Task: estimate the HSE06 result for a neutral Hf vacancy (site 2 of 2) in Hf2Nb2TiC5 [R3m] (40-atom cell).
Answer: electronic density of states near the Fermi level (within about 0.4 eV) 0.179 states/eV per atom

Q: What does HSE06 give for YPtPdIn [P-3m1, trigonal]?
A: The electronic density of states near the Fermi level (within about 0.4 eV) is 0.455 states/eV per atom.

Q: What does LDA give for Ca5SbP2 [I4/mcm, tetragonal]?
A: The electronic density of states near the Fermi level (within about 0.4 eV) is 0.289 states/eV per atom.

Q: What does PBEsol give for a Ta-on-vanadium substitution (Ta_V) (next to 6 Al and 6 V) in V5Al4 [I4/mmm, tetragonal] (1 in 15)?
A: The electronic density of states near the Fermi level (within about 0.4 eV) is 0.684 states/eV per atom.

Task: estimate the r2SCAN result for an Al-on-Ga substitution (AlGa) (site 1 of 3) in Y2Cu3InGa4 [C222, orthorhombic] (1 in 12).
Answer: electronic density of states near the Fermi level (within about 0.4 eV) 0.336 states/eV per atom

Q: What does optB88-vdW give for a neutral Ru-on-Se antisite (site 1 of 4) in Ta3RuSe8 [Cm] (24-atom cell)?
A: The electronic density of states near the Fermi level (within about 0.4 eV) is 0.570 states/eV per atom.

Q: What does MS0 give for a neutral vacancy on the Ta sublattice (VTa) (next to 14 Ta) in a sheet of Ta5Se2 (28-atom cell)?
A: The electronic density of states near the Fermi level (within about 0.4 eV) is 0.732 states/eV per atom.

Task: estimate the AM05 result for a P-on-Si substitution (PSi) (site 8 of 8) in Si4CGe3 [Pmm2, orthorhombic] (12.5% P).
Answer: electronic density of states near the Fermi level (within about 0.4 eV) 0.122 states/eV per atom